DFT results

We ran HSE06 hybrid DFT on rhombohedral NbSiC2 (#160) and found that its calculated band gap Eg is 0.0 eV. When rhombohedral Ba3MoO6 (#148) is calculated with TPSSh, the calculated band gap Eg is 3.5 eV. We ran DFT-LDA on orthorhombic VTiMo2Te8 (#25) and found that its calculated band gap Eg is 0.0 eV. We ran r2SCAN meta-GGA on monoclinic ordered Ba0.5Ca0.5N2 (#5) ((001) biaxial strain, ε∥ = -3%, ε⊥ = 0) and found that its calculated band gap Eg is 0.0 eV.